Computed values

| crystal | case | method | length of the O–C bond in the adsorbed state [angstrom] |
|---|---|---|---|
| CO₂ on CO-precovered Ir(211) (9.1 CO/nm²) | 1.09 nm² of surface per periodic cell | rev-vdW-DF2 | 1.17 |